First-principles data

Calculations on acetylacetone (enol) adsorbed on hydroxylated α-Al2O3(0001), with 5.1 terminal OH and 5.1 bridging OH per nm² (molecular adsorption, coverage 0.73 nm⁻²) with ωB97M-V//r2SCAN+rVV10 (remark: not checked against measurements; a bond of the surface opens) yield an adsorption energy, defined as E(adsorbate/surface) − E(surface) − E(free adsorbate) of -1.48 eV.
With rev-vdW-DF2//r2SCAN+rVV10, we obtain for SiMe3(NMe2) adsorbed on hydroxylated monoclinic ZrO2(001), with 7.5 bridging OH per nm² (molecular adsorption, coverage 0.93 nm⁻²) (remark: not checked against measurements) an adsorption energy, defined as E(adsorbate/surface) − E(surface) − E(free adsorbate) of -0.84 eV.
With optB88-vdW//rev-vdW-DF2, we obtain for (CH3)3CNH2 adsorbed on Mo(110) precovered with 8.0 Cl per nm² (1.12 nm² cell) (remark: the same calculation in rev-vdW-DF2 missed its lab check on clean surfaces; the layer rearranges into a higher form than its reference, and a lower one may exist) an energy of adsorption (negative = exothermic) of -0.49 eV and a change in adsorption energy relative to the clean surface (positive = weaker binding) of 0.91 eV.
With HSE06-D3//r2SCAN+rVV10, we obtain for GaMe3 adsorbed on α-cristobalite SiO2(101) with 4.9 Si-H per nm² (coverage 0.61 per nm², intact) (remark: not checked against measurements) an adsorption energy, defined as E(adsorbate/surface) − E(surface) − E(free adsorbate) of -0.53 eV.
With optB88-vdW//rev-vdW-DF2, we obtain for TaF5 adsorbed on Al-terminated Al3Ta(110) precovered with 17.2 H per nm² (1.4 nm² cell) (remark: the same calculation in rev-vdW-DF2 missed its lab check on clean surfaces; the surface itself rearranges; the search may have missed a lower arrangement of the layer; may include a further rebuilding of the surface) an energy of adsorption (negative = exothermic) of -1.44 eV.
Calculations on Pt(MeCp)Me3 on bare Cu(100) (molecular adsorption, coverage 0.99 nm⁻²) with r2SCAN+rVV10 (remark: this method missed its lab check; partly dissociated, with a bond stretched by over 18%) yield an adsorption energy, defined as E(adsorbate/surface) − E(surface) − E(free adsorbate) of -1.65 eV.
With rev-vdW-DF2//r2SCAN+rVV10, we obtain for HfI4/Si(111):H, with each top-layer Si bonded to a single H (molecular adsorption, coverage 0.87 nm⁻²) (remark: not checked against measurements) an adsorption energy, defined as E(adsorbate/surface) − E(surface) − E(free adsorbate) of -0.43 eV.
With r2SCAN+rVV10, we obtain for atomic N adsorbed on fluorinated hexagonal La2O3(0001), with 15.0 F per nm² (adsorbate density 0.83 nm^-2) (remark: not checked against measurements; one of several forms of this termination; the surface is metastable, as it has a lower form; a bond of the surface opens) an adsorption energy, defined as E(adsorbate/surface) − E(surface) − E(free adsorbate) of -1.98 eV and an E_ads (vs. ½ N2) of 2.82 eV.
With r2SCAN+rVV10//rev-vdW-DF2, we obtain for O3 adsorbed on Ru(0001) precovered with 4.9 C2H5 per nm² (1.02 nm² cell) (remark: the same calculation in rev-vdW-DF2 missed its lab check on clean surfaces; includes a transfer of charge that depends on the cell, and is probably overstated; an adsorbed state may be short-lived; only a state on top of the layer, and a chemisorbed one may have been missed; it may split as it lands; the layer has a lower arrangement that the search missed; the search may have missed a lower arrangement of the layer) an energy of adsorption (negative = exothermic) of -1.26 eV.
Calculations on adsorption system of ClF3 on hydroxylated In2O3(111) (bixbyite), 3.4 bridging OH nm^-2 (molecular adsorption, coverage 0.56 nm⁻²) with rev-vdW-DF2//r2SCAN+rVV10 (remark: not checked against measurements; partly dissociated, with a bond stretched by over 18%; at best metastable, as a reacted form is lower in r2SCAN+rVV10) yield an adsorption energy, defined as E(adsorbate/surface) − E(surface) − E(free adsorbate) of -1.65 eV.
Calculations on Si2H6 adsorbed on Si-terminated tetragonal MoSi2(112) precovered with 3.6 (Cp) per nm² (1.65 nm² of surface per periodic cell) with rev-vdW-DF2 (remark: this method missed its lab check on clean surfaces; the search may have missed a lower arrangement of the layer) yield an energy of adsorption (negative = exothermic) of -0.33 eV.
With r2SCAN+rVV10//rev-vdW-DF2, we obtain for atomic iodine adsorbed on iridium (111) with iodine preadsorbed at 5.8 atoms/nm² (1.03 nm² of surface per periodic cell) (remark: the same calculation in rev-vdW-DF2 missed its lab check on clean surfaces) an energy of adsorption (negative = exothermic) of -2.50 eV and a change in adsorption energy relative to the clean surface (positive = weaker binding) of 0.85 eV.
Calculations on SiMe3(NMe2) adsorbed on graphite(0001) (molecular adsorption, coverage 0.77 nm⁻²) with rev-vdW-DF2//r2SCAN+rVV10 (remark: not checked against measurements) yield an adsorption energy, defined as E(adsorbate/surface) − E(surface) − E(free adsorbate) of -0.56 eV.
With RPBE-D3//r2SCAN+rVV10, we obtain for octafluorocyclobutane adsorbed on bare GaN(10-10) (molecular adsorption, coverage 1.01 nm⁻²) (remark: not checked against measurements) an adsorption energy, defined as E(adsorbate/surface) − E(surface) − E(free adsorbate) of -0.33 eV.
With optB88-vdW//rev-vdW-DF2, we obtain for AlH2(dmap) adsorbed on Al/Cu-terminated θ-CuAl2(101) (dmap: 1-dimethylamino-2-propoxide) (remark: the same calculation in rev-vdW-DF2 missed its lab check; a bond is so stretched that an adsorbate may be little more than its pieces) an energy of adsorption (negative = exothermic) of -1.74 eV and a formation energy referenced to solid Al and gas-phase CH4, H2O, NH3 and H2 of 1.72 eV.
Calculations on Pt(MeCp)Me3 adsorbed on bare β-Si3N4(0001) (molecular adsorption, coverage 0.67 nm⁻²) with r2SCAN+rVV10 (remark: not checked against measurements; partly dissociated, with a bond stretched by over 18%; the surface is metastable, as it has a lower form; at best metastable, as a reacted form is lower in r2SCAN+rVV10) yield an adsorption energy, defined as E(adsorbate/surface) − E(surface) − E(free adsorbate) of -2.41 eV.